Simulation summary

We ran r2SCAN+rVV10 on monoclinic Pd₂Pt₇Sb₂Te₆ (#8) and found that its enthalpy of formation is -0.35 eV/atom.